Simulation summary

Q: What does r²SCAN-D4//ωB97X-D3(BJ) give for the product adduct in the gas-phase ligand-exchange reaction of B(CH3)3 with BH3 to give BH(CH3)2 and BH2CH3 (multiplicity = 1) (remark: not checked against measurements)?
A: The enthalpy relative to the separated reactants at 298 K is -134.8 kJ mol⁻¹.

Task: estimate the ωB97M-V//ωB97X-D3(BJ) result for the reactant complex of the gas-phase oxidative addition Ru(acac)2(CO) + HCl → RuH(acac)2Cl(CO) (singlet; acac: acetylacetonate) (remark: not checked against measurements).
Answer: enthalpy relative to the separated reactants at 298 K -46.0 kJ mol⁻¹